* CoNi₇ [R3̄m, rhombohedral]: r2SCAN volume 10.7 Å³ per atom
* BaLaNO [Pca21]: MACE-MPA-0 (machine-learned potential) (remark: doubtful: it relaxed to a cell whose proportions differ from the given one's by over 8%; without LO-TO splitting) top optical phonon 471 cm⁻¹
* BiInAu₃ [P3m1, trigonal], ε_biax = +3% in the (0001) plane, all other strains zero: WC (remark: doubtful) energy relative to the unstrained cell 23.99 meV/atom
* Au₅AgPd₂Hf₄ [I4mm, tetragonal], 50% unlike-species pairs, I4mm ordering: vdW-DF density of states within about 0.4 eV of the Fermi level 0.359 states/eV per atom